We ran r2SCAN on Zn substituting for Al at the Σ5 (210)[001] symmetric tilt grain boundary in L12 Al3Sc (most stable site, one solute atom per 1.12 nm²) and found that its closest Zn-Al separation at the solute atom is 2.51 Å, its closest Zn-Sc separation at the solute atom is 2.85 Å, its Bader charge of the Zn solute is -1.40 e and its Zn solute Voronoi volume is 16.6 Å^3.